First-principles data

According to r2SCAN meta-GGA, an In atom (neighbours O at 2.10, 2.11, 2.27 and 2.31 Å; nearest metal Zn at 3.11 Å; 1.95 Å from the defect) with the most spin in its sphere at an O vacancy (charge +1; the missing O was bonded to 2 In and 2 Zn; nearest metals In at 2.0 Å, Zn at 2.0 Å, In at 2.5 Å, Zn at 2.6 Å and Zn at 3.5 Å) in amorphous In-Ga-Zn oxide (In:Ga:Zn = 1:1:2) (remark: not checked against measurements; a learned potential made the glass; this method's Ga and In couplings were 30 to 70% too small in two measured radicals; the isotropic part lacks core polarization; this form is never the stable one in HSE06) has a ¹¹⁵In isotropic hyperfine coupling constant of 4641 MHz, a ¹¹⁵In HFCC (smallest-magnitude principal component) of 4529 MHz, a ¹¹⁵In HFCC (intermediate-magnitude principal component) of 4532 MHz and a principal hyperfine parameter Aii of ¹¹⁵In (largest in magnitude) of 4863 MHz. According to r2SCAN meta-GGA, an In atom (neighbours O at 2.08, 2.17, 2.21, 2.23, 2.28 and 2.37 Å; nearest metal Zn at 3.11 Å; 6.29 Å from the defect) at an O vacancy holding one H (charge 0; as H on metal; the missing O was bonded to 3 Ga; nearest metals Ga at 1.9 Å, Ga at 1.9 Å, Ga at 2.5 Å, Ga at 3.3 Å and Ga at 3.3 Å) in amorphous mixed oxide of indium, gallium and zinc in the atomic proportions 1:3:2 (remark: not checked against measurements; a learned potential made the glass; this method's Ga and In couplings were 30 to 70% too small in two measured radicals; the isotropic part lacks core polarization; this form is never the stable one in HSE06) has a ¹¹⁵In isotropic hyperfine coupling constant of 55.9 MHz, a ¹¹⁵In HFCC (smallest-magnitude principal component) of 55.1 MHz, a ¹¹⁵In HFCC (intermediate-magnitude principal component) of 55.6 MHz and a principal hyperfine parameter Aii of ¹¹⁵In (largest in magnitude) of 57.1 MHz. At the LAK on r2SCAN geometries level, an In atom (neighbours O at 2.10, 2.11, 2.13 and 2.14 Å; nearest metal In at 3.12 Å; 2.18 Å from the defect) with the most spin in its sphere at an O vacancy (charge +1; the missing O was bonded to 2 In, 1 Ga and 1 Zn; nearest metals Ga at 1.9 Å, Zn at 2.0 Å, In at 2.2 Å, In at 2.3 Å and In at 3.7 Å) in InGaZnO4 quenched into the amorphous state at 270 K ps⁻¹ (remark: not checked against measurements; a learned potential made the glass; it may ionize in a larger cell; the isotropic part lacks core polarization; this form is never the stable one in HSE06) shows a ¹¹⁵In isotropic hyperfine coupling constant of 1381 MHz, a ¹¹⁵In HFCC (smallest-magnitude principal component) of 1352 MHz, a ¹¹⁵In HFCC (intermediate-magnitude principal component) of 1355 MHz and a principal hyperfine parameter Aii of ¹¹⁵In (largest in magnitude) of 1437 MHz. According to LAK on r2SCAN geometries, an In atom (neighbours O at 2.02, 2.06, 2.07 and 2.09 Å; nearest metal Zn at 3.16 Å; 2.63 Å from the defect) at an O vacancy (charge +1; the missing O was bonded to 2 In and 2 Zn; nearest metals In at 1.8 Å, Zn at 2.3 Å, Zn at 2.6 Å, In at 2.6 Å and Zn at 3.3 Å) in amorphous In-Zn oxide (In:Zn = 2:1) (remark: not checked against measurements; a learned potential made the glass; it may ionize in a larger cell; the isotropic part lacks core polarization; this form is never the stable one in HSE06) has a ¹¹⁵In isotropic hyperfine coupling constant of -37.0 MHz, a ¹¹⁵In HFCC (smallest-magnitude principal component) of -34.5 MHz, a ¹¹⁵In HFCC (intermediate-magnitude principal component) of -35.9 MHz and a principal hyperfine parameter Aii of ¹¹⁵In (largest in magnitude) of -40.5 MHz. At the LAK on r2SCAN geometries level, an In atom (neighbours O at 2.16, 2.18, 2.20, 2.24, 2.30 and 2.32 Å; nearest metal Ga at 3.12 Å; 2.5 Å from the defect) at an O vacancy (charge +1; the missing O was bonded to 3 In; nearest metals In at 2.0 Å, In at 2.1 Å, In at 2.5 Å, Zn at 3.4 Å and Ga at 3.5 Å) in amorphous mixed oxide of indium, gallium and zinc in the atomic proportions 2:3:1 (remark: not checked against measurements; a learned potential made the glass; the isotropic part lacks core polarization; this form is never the stable one in HSE06) shows a ¹¹⁵In isotropic hyperfine coupling constant of 68.0 MHz, a ¹¹⁵In HFCC (smallest-magnitude principal component) of 65.0 MHz, a ¹¹⁵In HFCC (intermediate-magnitude principal component) of 66.0 MHz and a principal hyperfine parameter Aii of ¹¹⁵In (largest in magnitude) of 74.0 MHz. At the HSE06 on r2SCAN geometries level, an In atom (neighbours O at 2.09, 2.11, 2.13, 2.13 and 2.16 Å; nearest metal In at 3.28 Å; 4.83 Å from the defect) at an O vacancy (charge +1; the missing O was bonded to 1 In and 2 Zn; nearest metals In at 1.7 Å, Zn at 2.1 Å, Zn at 2.7 Å, In at 3.6 Å and In at 3.6 Å) in amorphous InZnO_x (In/Zn = 5/1) (remark: not checked against measurements; a learned potential made the glass; this method's Ga and In couplings were 30 to 70% too small in two measured radicals; the isotropic part lacks core polarization; this form is never the stable one in HSE06) shows a ¹¹⁵In isotropic hyperfine coupling constant of 94.0 MHz, a ¹¹⁵In HFCC (smallest-magnitude principal component) of 90.0 MHz, a ¹¹⁵In HFCC (intermediate-magnitude principal component) of 90.0 MHz and a principal hyperfine parameter Aii of ¹¹⁵In (largest in magnitude) of 103 MHz. According to r2SCAN meta-GGA, an In atom (neighbours O at 2.09, 2.09, 2.12, 2.20 and 2.47 Å; nearest metal Ga at 3.07 Å; 2.7 Å from the defect) at an O vacancy (charge +1; the missing O was bonded to 3 In and 1 Ga; nearest metals In at 1.6 Å, Ga at 2.0 Å, In at 2.5 Å, In at 2.7 Å and Zn at 3.3 Å) in amorphous In-Ga-Zn oxide (In:Ga:Zn = 3:2:1) (remark: not checked against measurements; a learned potential made the glass; it may ionize in a larger cell; this method's Ga and In couplings were 30 to 70% too small in two measured radicals; the isotropic part lacks core polarization; this form is never the stable one in HSE06) has a ¹¹⁵In isotropic hyperfine coupling constant of 225 MHz, a ¹¹⁵In HFCC (smallest-magnitude principal component) of 224 MHz, a ¹¹⁵In HFCC (intermediate-magnitude principal component) of 224 MHz and a principal hyperfine parameter Aii of ¹¹⁵In (largest in magnitude) of 227 MHz. At the HSE06 on r2SCAN geometries level, an In atom (neighbours O at 2.03, 2.08, 2.16, 2.19 and 2.21 Å; nearest metal Zn at 3.13 Å; 2.21 Å from the defect) at an O vacancy (charge +1; the missing O was bonded to 2 In, 1 Ga and 1 Zn; nearest metals Ga at 1.8 Å, In at 2.2 Å, In at 2.6 Å, Zn at 2.7 Å and Ga at 3.7 Å) in amorphous mixed oxide of indium, gallium and zinc in the atomic proportions 3:1:2 (remark: not checked against measurements; a learned potential made the glass; it may ionize in a larger cell; this method's Ga and In couplings were 30 to 70% too small in two measured radicals; the isotropic part lacks core polarization; this form is never the stable one in HSE06) shows a ¹¹⁵In isotropic hyperfine coupling constant of 107 MHz, a ¹¹⁵In HFCC (smallest-magnitude principal component) of 97.0 MHz, a ¹¹⁵In HFCC (intermediate-magnitude principal component) of 98.0 MHz and a principal hyperfine parameter Aii of ¹¹⁵In (largest in magnitude) of 124 MHz. According to r2SCAN meta-GGA, an In atom (neighbours O at 2.08, 2.13, 2.18, 2.28, 2.29 and 2.30 Å; nearest metal In at 3.26 Å; 4.43 Å from the defect) at an O vacancy (charge +1; the missing O was bonded to 2 In and 2 Ga; nearest metals Ga at 1.8 Å, Ga at 2.2 Å, In at 2.5 Å, In at 2.6 Å and In at 3.6 Å) in amorphous InGaO_x (In/Ga = 3/1) (remark: not checked against measurements; a learned potential made the glass; it may ionize in a larger cell; this method's Ga and In couplings were 30 to 70% too small in two measured radicals; the isotropic part lacks core polarization; this form is never the stable one in HSE06) has a ¹¹⁵In isotropic hyperfine coupling constant of 98.0 MHz, a ¹¹⁵In HFCC (smallest-magnitude principal component) of 96.0 MHz, a ¹¹⁵In HFCC (intermediate-magnitude principal component) of 96.0 MHz and a principal hyperfine parameter Aii of ¹¹⁵In (largest in magnitude) of 101 MHz. At the r2SCAN meta-GGA level, an In atom (neighbours O at 2.06, 2.11, 2.20, 2.23 and 2.43 Å; nearest metal Ga at 3.08 Å; 2.0 Å from the defect) at an O vacancy (charge +1; the missing O was bonded to 2 In and 1 Ga; nearest metals In at 1.9 Å, In at 2.0 Å, Ga at 2.3 Å, Ga at 3.6 Å and Ga at 3.6 Å) in amorphous InGaO_x (In/Ga = 1/1) (remark: not checked against measurements; a learned potential made the glass; this method's Ga and In couplings were 30 to 70% too small in two measured radicals; the isotropic part lacks core polarization; this form is never the stable one in HSE06) shows a ¹¹⁵In isotropic hyperfine coupling constant of 966 MHz, a ¹¹⁵In HFCC (smallest-magnitude principal component) of 928 MHz, a ¹¹⁵In HFCC (intermediate-magnitude principal component) of 929 MHz and a principal hyperfine parameter Aii of ¹¹⁵In (largest in magnitude) of 1040 MHz. At the HSE06 on r2SCAN geometries level, an In atom (neighbours O at 2.07, 2.11, 2.23, 2.26 and 2.30 Å; nearest metal Ga at 3.14 Å; 4.44 Å from the defect) at an O vacancy (charge +1; the missing O was bonded to 1 In and 2 Ga; nearest metals Ga at 2.0 Å, In at 2.1 Å, Ga at 2.6 Å, Ga at 2.9 Å and In at 3.6 Å) in amorphous In-Ga oxide (In:Ga = 2:1) (remark: not checked against measurements; a learned potential made the glass; the structure isn't a minimum in HSE06; it may ionize in a larger cell; this method's Ga and In couplings were 30 to 70% too small in two measured radicals; the isotropic part lacks core polarization; this form is never the stable one in HSE06) shows a ¹¹⁵In isotropic hyperfine coupling constant of 463 MHz, a ¹¹⁵In HFCC (smallest-magnitude principal component) of 457 MHz, a ¹¹⁵In HFCC (intermediate-magnitude principal component) of 458 MHz and a principal hyperfine parameter Aii of ¹¹⁵In (largest in magnitude) of 473 MHz. According to HSE06 on r2SCAN geometries, an In atom (neighbours O at 2.10, 2.12, 2.17, 2.23, 2.26 and 2.35 Å; nearest metal In at 3.21 Å; 3.12 Å from the defect) at interstitial H (charge 0; as H on metal; nearest metals Zn at 1.8 Å, Zn at 1.9 Å, Zn at 2.6 Å, Ga at 2.6 Å and Zn at 3.0 Å) in amorphous mixed oxide of indium, gallium and zinc in the atomic proportions 2:1:3 (remark: a learned potential made the glass; the structure isn't a minimum in HSE06; this method's Ga and In couplings were 30 to 70% too small in two measured radicals; the isotropic part lacks core polarization; this form is never the stable one in HSE06) has a ¹¹⁵In isotropic hyperfine coupling constant of -23.4 MHz, a ¹¹⁵In HFCC (smallest-magnitude principal component) of -22.6 MHz, a ¹¹⁵In HFCC (intermediate-magnitude principal component) of -23.3 MHz and a principal hyperfine parameter Aii of ¹¹⁵In (largest in magnitude) of -24.1 MHz. At the LAK on r2SCAN geometries level, an In atom (neighbours O at 2.13, 2.20, 2.21, 2.23, 2.23 and 2.25 Å; nearest metal Zn at 3.08 Å; 4.31 Å from the defect) at interstitial H (charge 0; as H on metal; nearest metals Zn at 1.7 Å, In at 2.5 Å, Ga at 2.6 Å, In at 2.7 Å and In at 2.7 Å) in amorphous mixed oxide of indium, gallium and zinc in the atomic proportions 2:1:1 (remark: a learned potential made the glass; the isotropic part lacks core polarization; this form is never the stable one in HSE06) shows a ¹¹⁵In isotropic hyperfine coupling constant of -52.4 MHz, a ¹¹⁵In HFCC (smallest-magnitude principal component) of -50.1 MHz, a ¹¹⁵In HFCC (intermediate-magnitude principal component) of -53.2 MHz and a principal hyperfine parameter Aii of ¹¹⁵In (largest in magnitude) of -54.0 MHz. According to LAK on r2SCAN geometries, an In atom (neighbours O at 2.14, 2.17, 2.19, 2.21, 2.22 and 2.35 Å; nearest metal Zn at 2.91 Å; 4.28 Å from the defect) at interstitial H (charge 0; as H on metal; nearest metals Zn at 1.7 Å, In at 2.1 Å, In at 2.4 Å, In at 3.0 Å and In at 3.3 Å) in amorphous InZnO_x (In/Zn = 1/1) (remark: a learned potential made the glass; the structure isn't a minimum in HSE06; the isotropic part lacks core polarization; this form is never the stable one in HSE06) has a ¹¹⁵In isotropic hyperfine coupling constant of -49.4 MHz, a ¹¹⁵In HFCC (smallest-magnitude principal component) of -46.2 MHz, a ¹¹⁵In HFCC (intermediate-magnitude principal component) of -50.8 MHz and a principal hyperfine parameter Aii of ¹¹⁵In (largest in magnitude) of -51.3 MHz. At the r2SCAN meta-GGA level, an In atom (neighbours O at 2.05, 2.10, 2.13, 2.18 and 2.18 Å; nearest metal Zn at 3.05 Å; 4.47 Å from the defect) at an O vacancy (charge +1; the missing O was bonded to 1 In and 2 Ga; nearest metals In at 1.4 Å, Ga at 1.8 Å, Ga at 3.2 Å, Ga at 3.3 Å and Ga at 3.4 Å) in amorphous In-Ga-Zn oxide (In:Ga:Zn = 1:4:1) (remark: not checked against measurements; a learned potential made the glass; this method's Ga and In couplings were 30 to 70% too small in two measured radicals; the isotropic part lacks core polarization; this form is never the stable one in HSE06) shows a ¹¹⁵In isotropic hyperfine coupling constant of 36.6 MHz, a ¹¹⁵In HFCC (smallest-magnitude principal component) of 34.0 MHz, a ¹¹⁵In HFCC (intermediate-magnitude principal component) of 34.4 MHz and a principal hyperfine parameter Aii of ¹¹⁵In (largest in magnitude) of 41.3 MHz. According to LAK on r2SCAN geometries, an In atom (neighbours O at 2.07, 2.08, 2.10 and 2.26 Å; nearest metal Zn at 2.98 Å; 2.16 Å from the defect) at an O vacancy (charge +1; the missing O was bonded to 3 In; nearest metals In at 1.9 Å, In at 2.2 Å, In at 2.9 Å, Zn at 3.1 Å and Zn at 3.2 Å) in amorphous InZnO_x (In/Zn = 1/5) (remark: not checked against measurements; a learned potential made the glass; it may ionize in a larger cell; the isotropic part lacks core polarization; this form is never the stable one in HSE06) has a ¹¹⁵In isotropic hyperfine coupling constant of 999 MHz, a ¹¹⁵In HFCC (smallest-magnitude principal component) of 947 MHz, a ¹¹⁵In HFCC (intermediate-magnitude principal component) of 952 MHz and a principal hyperfine parameter Aii of ¹¹⁵In (largest in magnitude) of 1098 MHz. According to r2SCAN meta-GGA, an In atom (neighbours O at 2.10, 2.13, 2.15, 2.15 and 2.23 Å; nearest metal Ga at 3.18 Å; 3.82 Å from the defect) at an O vacancy holding one H (charge 0; as H on metal; the missing O was bonded to 3 In and 1 Ga; nearest metals Ga at 1.8 Å, In at 2.2 Å, In at 2.4 Å, In at 2.8 Å and Ga at 3.0 Å) in amorphous InGaO_x (In/Ga = 1/2) (remark: not checked against measurements; a learned potential made the glass; this method's Ga and In couplings were 30 to 70% too small in two measured radicals; the isotropic part lacks core polarization; this form is never the stable one in HSE06) has a ¹¹⁵In isotropic hyperfine coupling constant of 97.0 MHz, a ¹¹⁵In HFCC (smallest-magnitude principal component) of 94.0 MHz, a ¹¹⁵In HFCC (intermediate-magnitude principal component) of 95.0 MHz and a principal hyperfine parameter Aii of ¹¹⁵In (largest in magnitude) of 102 MHz. According to LAK on r2SCAN geometries, an In atom (neighbours O at 2.02, 2.07, 2.18 and 2.42 Å; nearest metal In at 3.15 Å; 2.07 Å from the defect) with the most spin in its sphere at an O vacancy (charge +1; the missing O was bonded to 4 In; nearest metals In at 1.9 Å, In at 2.1 Å, In at 2.3 Å, In at 2.8 Å and Zn at 3.8 Å) in amorphous mixed oxide of indium, gallium and zinc in the atomic proportions 3:1:1 (remark: not checked against measurements; a learned potential made the glass; the structure isn't a minimum in HSE06; the isotropic part lacks core polarization; this form is never the stable one in HSE06) has a ¹¹⁵In isotropic hyperfine coupling constant of 2052 MHz, a ¹¹⁵In HFCC (smallest-magnitude principal component) of 1974 MHz, a ¹¹⁵In HFCC (intermediate-magnitude principal component) of 1978 MHz and a principal hyperfine parameter Aii of ¹¹⁵In (largest in magnitude) of 2205 MHz. At the r2SCAN meta-GGA level, an In atom (neighbours O at 2.11, 2.15, 2.16, 2.17 and 2.20 Å; nearest metal Ga at 3.22 Å; 6.38 Å from the defect) at an O vacancy holding one H (charge 0; as H on metal; the missing O was bonded to 2 In, 1 Ga and 1 Zn; nearest metals Zn at 2.0 Å, In at 2.3 Å, In at 2.3 Å, Ga at 2.3 Å and Ga at 3.3 Å) in amorphous In-Ga-Zn oxide (In:Ga:Zn = 4:1:1) (remark: not checked against measurements; a learned potential made the glass; it may ionize in a larger cell; this method's Ga and In couplings were 30 to 70% too small in two measured radicals; the isotropic part lacks core polarization; this form is never the stable one in HSE06) shows a ¹¹⁵In isotropic hyperfine coupling constant of 138 MHz, a ¹¹⁵In HFCC (smallest-magnitude principal component) of 136 MHz, a ¹¹⁵In HFCC (intermediate-magnitude principal component) of 136 MHz and a principal hyperfine parameter Aii of ¹¹⁵In (largest in magnitude) of 143 MHz. According to r2SCAN meta-GGA, an In atom (neighbours O at 2.09, 2.11, 2.12, 2.13 and 2.21 Å; nearest metal Zn at 2.98 Å; 3.13 Å from the defect) at interstitial H (charge 0; as H on metal; nearest metals Zn at 1.8 Å, Zn at 1.8 Å, Ga at 3.1 Å, In at 3.1 Å and Zn at 3.2 Å) in amorphous mixed oxide of indium, gallium and zinc in the atomic proportions 1:1:4 (remark: a learned potential made the glass; the structure isn't a minimum in HSE06; this method's Ga and In couplings were 30 to 70% too small in two measured radicals; the isotropic part lacks core polarization; this form is never the stable one in HSE06) has a ¹¹⁵In isotropic hyperfine coupling constant of -52.9 MHz, a ¹¹⁵In HFCC (smallest-magnitude principal component) of -51.5 MHz, a ¹¹⁵In HFCC (intermediate-magnitude principal component) of -52.1 MHz and a principal hyperfine parameter Aii of ¹¹⁵In (largest in magnitude) of -55.0 MHz. According to HSE06 on r2SCAN geometries, an In atom (neighbours O at 2.05, 2.11, 2.12, 2.19 and 2.28 Å; nearest metal In at 3.06 Å; 4.38 Å from the defect) at an O vacancy (charge +1; the missing O was bonded to 1 In and 2 Ga; nearest metals Ga at 1.8 Å, In at 1.9 Å, Ga at 2.9 Å, In at 3.0 Å and Zn at 3.3 Å) in amorphous mixed oxide of indium, gallium and zinc in the atomic proportions 4:2:3 (remark: not checked against measurements; a learned potential made the glass; this method's Ga and In couplings were 30 to 70% too small in two measured radicals; the isotropic part lacks core polarization; this form is never the stable one in HSE06) has a ¹¹⁵In isotropic hyperfine coupling constant of 82.0 MHz, a ¹¹⁵In HFCC (smallest-magnitude principal component) of 79.0 MHz, a ¹¹⁵In HFCC (intermediate-magnitude principal component) of 79.4 MHz and a principal hyperfine parameter Aii of ¹¹⁵In (largest in magnitude) of 87.8 MHz. According to r2SCAN meta-GGA, an In atom (neighbours O at 2.06, 2.11, 2.13, 2.14 and 2.33 Å; nearest metal In at 3.16 Å; 5.13 Å from the defect) at an O vacancy (charge +1; the missing O was bonded to 1 Ga and 2 Zn; nearest metals Ga at 1.8 Å, Zn at 2.0 Å, Zn at 2.2 Å, In at 2.9 Å and Ga at 3.4 Å) in amorphous mixed oxide of indium, gallium and zinc in the atomic proportions 5:1:3 (remark: not checked against measurements; a learned potential made the glass; this method's Ga and In couplings were 30 to 70% too small in two measured radicals; the isotropic part lacks core polarization; this form is never the stable one in HSE06) has a ¹¹⁵In isotropic hyperfine coupling constant of 54.1 MHz, a ¹¹⁵In HFCC (smallest-magnitude principal component) of 52.1 MHz, a ¹¹⁵In HFCC (intermediate-magnitude principal component) of 52.6 MHz and a principal hyperfine parameter Aii of ¹¹⁵In (largest in magnitude) of 57.5 MHz. At the r2SCAN meta-GGA level, an In atom (neighbours O at 2.12, 2.13, 2.21, 2.24 and 2.25 Å; nearest metal Zn at 2.90 Å; 4.15 Å from the defect) at an O vacancy (charge +1; the missing O was bonded to 1 In and 3 Zn; nearest metals Zn at 1.8 Å, Zn at 2.0 Å, Zn at 2.4 Å, In at 2.6 Å and Zn at 3.1 Å) in amorphous InZnO_x (In/Zn = 1/3) (remark: not checked against measurements; a learned potential made the glass; it may ionize in a larger cell; this method's Ga and In couplings were 30 to 70% too small in two measured radicals; the isotropic part lacks core polarization; this form is never the stable one in HSE06) shows a ¹¹⁵In isotropic hyperfine coupling constant of 91.0 MHz, a ¹¹⁵In HFCC (smallest-magnitude principal component) of 89.8 MHz, a ¹¹⁵In HFCC (intermediate-magnitude principal component) of 89.9 MHz and a principal hyperfine parameter Aii of ¹¹⁵In (largest in magnitude) of 93.1 MHz. At the HSE06 on r2SCAN geometries level, an In atom (neighbours O at 2.13, 2.19, 2.28, 2.43 and 2.61 Å; nearest metal Ga at 2.98 Å; 2.55 Å from the defect) with the most spin in its sphere at an O vacancy holding one H (charge 0; as H on metal; the missing O was bonded to 3 In and 1 Ga; nearest metals Ga at 2.2 Å, In at 2.4 Å, In at 2.5 Å, In at 2.6 Å and Zn at 3.1 Å) in amorphous mixed oxide of indium, gallium and zinc in the atomic proportions 1:2:1 (remark: not checked against measurements; a learned potential made the glass; it may ionize in a larger cell; this method's Ga and In couplings were 30 to 70% too small in two measured radicals; the isotropic part lacks core polarization; this form is never the stable one in HSE06) shows a ¹¹⁵In isotropic hyperfine coupling constant of 7596 MHz, a ¹¹⁵In HFCC (smallest-magnitude principal component) of 7536 MHz, a ¹¹⁵In HFCC (intermediate-magnitude principal component) of 7549 MHz and a principal hyperfine parameter Aii of ¹¹⁵In (largest in magnitude) of 7702 MHz.